First-principles data

I4 S1 Sb4 Se3 (Pm); r2SCAN+rVV10 (remark: doubtful: it includes the strain energy of another functional's geometry); alloy formation enthalpy from the Pnma parent compounds SbSeI and SbSI 1.860 meV atom⁻¹